amorphous InGaZnO4 with a low mass density of 5.53 g cm⁻³, In atom (neighbours O at 2.01, 2.16, 2.17, 2.22 and 2.29 Å; nearest metal In at 3.25 Å; 4.72 Å from the defect) at an O vacancy holding one H (charge 0; as H on metal; the missing O was bonded to 2 In and 1 Ga; nearest metals Ga at 1.7 Å, In at 2.6 Å, Ga at 2.9 Å, Zn at 3.2 Å and Ga at 3.5 Å); HSE06 on r2SCAN geometries (remark: not checked against measurements; a learned potential made the glass; it may ionize in a larger cell; this method's Ga and In couplings were 30 to 70% too small in two measured radicals; the isotropic part lacks core polarization; this form is never the stable one in HSE06); A_iso(¹¹⁵In): 157 MHz; ¹¹⁵In A-tensor principal value (smallest by absolute value): 153 MHz; second-strongest principal hyperfine coupling to the indium-115 nucleus: 154 MHz; principal value of A(¹¹⁵In) with the largest magnitude: 162 MHz